Calculated properties

| compound | space group | method | atomic volume [Å³ per atom] |
|---|---|---|---|
| Li3Ir2 | R-3m, no. 166 | PBEsol | 14 |